vdW-DF-cx predicts that TiNb3Co4Ni2Al2 (space group Cm, No. 8) (remark: doubtful: it includes the strain energy of another functional's geometry) has an E_mix (ref. Ti2Co2NiAl and Nb2Co2NiAl, both Cmmm) of 19.35 meV per atom. vdW-DF-cx gives TiNbCo2NiAl (space group C2/m, No. 12) (remark: doubtful: it includes the strain energy of another functional's geometry) an E_mix (ref. Ti2Co2NiAl and Nb2Co2NiAl, both Cmmm) of 30.26 meV per atom.